## monoclinic (P21/c) HfO2 with Mo on 12.5% of the cation sites and compensating vacancies on 6.25% of the cation sites, stress-free, one quasi-random Hf26Mo4O64 cell
r2SCAN+rVV10 results
effective coordination of Mo atoms: 4.5
d_mean(Mo), bond length: 1.853 Å
effective coordination of Hf atoms: 6.6
d_mean(Hf), bond length: 2.118 Å
effective coordination of O atoms: 2.9
d_mean(O), bond length: 2.067 Å

## tetragonal ZrO2 in P42/nmc with Mo at 12.5% of the cation sites and cation vacancies at 6.25% of the cation sites for charge neutrality, zero external stress, random alloy modelled by one Zr26Mo4O64 SQS
r2SCAN+rVV10 results
remark: the tetragonal cell is distorted, and is tetragonal only on average
effective coordination of Mo atoms: 4.6
d_mean(Mo), bond length: 1.837 Å
effective coordination of Zr atoms: 6.6
d_mean(Zr), bond length: 2.147 Å
effective coordination of O atoms: 2.8
d_mean(O), bond length: 2.071 Å